Formula & Functional & Lowest optical phonon at the zone centre (negative if imaginary) [cm⁻¹] \\
\hline
rutile O$_2$Ru & r2SCAN meta-GGA & 182.6 \\